[B3LYP-D4/C-PCM] silicon–carbon bond rupture by F⁻ together with NH₄⁺ in water for the Si(OSiH₃)₃–CH₃ cluster representing a low-k organosilicate, 3 further explicit waters, etchant at 1 mol/L, its parts already together, direct path with no adduct (remark: this method missed its lab check): Gibbs energy rise at 25 °C (between the two points that set ωB97M-V's barrier) = 209.3 kJ/mol